DFT results

## Ba0.5Sr0.5TiO3/PbHf0.25Ge0.75O3 heterostructure on KSbO3(001)
a dielectric-dependent hybrid + spin-orbit coupling results
valence band offset of Ba0.5Sr0.5TiO3 with respect to PbHf0.25Ge0.75O3: -0.597 eV
calculated band gap of Ba0.5Sr0.5TiO3: 3.268 eV
calculated band gap of PbHf0.25Ge0.75O3: 2.952 eV

## Ca-ended CaTiO3(010) (orthorhombic perovskite structure) with an Ag(111) overlayer
r2SCAN+rVV10 results
interfacial separation: 2.56 Å